crystal; symmetry; case; theory; remark; result
HgPtCl6; C2/m; +1.5% uniaxial strain along [001]; MACE-MPA-0+D3(BJ) (machine-learned potential); -; "energy relative to the unstrained structure 0.388 meV per atom; uniaxial stress (tension positive) 0.322 GPa"
AgAuCl4; C2/c; +2% biaxial strain in the (001) plane; r2SCAN+D3(BJ)-ATM+SOC; -; "energy relative to the unstrained structure 0.855 meV per atom; mean in-plane stress σ_∥ (positive = tensile) 0.254 GPa"
L10 AuCu; P4/mmm; +1% uniaxial strain along [100]; rMS-RPBEl; doubtful; energy relative to the unstrained structure 0.520 meV per atom
anatase-type zirconium(IV) oxide; I41/amd; +2.4% biaxial strain in the (110) plane, other dimensions held; PET-OMat-S (machine-learned potential); -; "energy relative to the unstrained structure 17.96 meV per atom; mean in-plane stress σ_∥ (positive = tensile) 7.870 GPa"
B1 gallium mononitride; -; +2% uniaxial strain along [001], other dimensions held; DFT-r2SCAN; -; "energy relative to the unstrained structure 4.059 meV per atom; uniaxial stress (tension positive) 6.711 GPa"
LuMgNO; P4/mmm; +1% biaxial strain in the (110) plane; PET-OMAD-S (machine-learned potential); -; "energy relative to the unstrained structure 2.596 meV per atom; mean in-plane stress σ_∥ (positive = tensile) 3.423 GPa"
TiAg3; P63/mmc; +1% biaxial strain in the (0001) plane; DFT-HSE06; doubtful; "energy relative to the unstrained structure 1.923 meV per atom; mean in-plane stress σ_∥ (positive = tensile) 1.762 GPa"
BaLuO6I; P312; +3% biaxial strain in the (0001) plane; PBEsol+D3(BJ); -; "energy relative to the unstrained structure 17.93 meV per atom; mean in-plane stress σ_∥ (positive = tensile) 5.952 GPa"